Within DFT (r2SCAN), Zn₉Ni₂La₃ [Immm] is found to have a mean Bader charge (La) of 1.37 e, a mean Bader charge (Ni) of -0.50 e and a mean Bader charge (Zn) of -0.34 e.